DFT results

Compound, Case, Theory, Remark, Energy to remove a neutral HfF fragment to infinity without any relaxation [eV]
"rearranged form of amorphous HfO2 with F, then modified (added HF: 1.7 per nm²)", "recoil ejection of HfF from the surface, kick along the outward normal to the group HfF as a whole, which has 4 Hf-F and 1 Hf-O bonds to the surface and whose Hf lies 1.84 Å below the highest atom, 1.19 nm² cell at 0 K", r2SCAN meta-GGA, not checked against measurements; a learned potential made the glass, 20.30